elemental silicon-I, S_{Si}, defect charge +2, local symmetry Td by HSE06 at r²SCAN's lattice -> mean bond length d_S–Si from the defect S to its 4 nearest Si atoms (64-atom host supercell, 1×1×1 k-mesh) 2.426 Å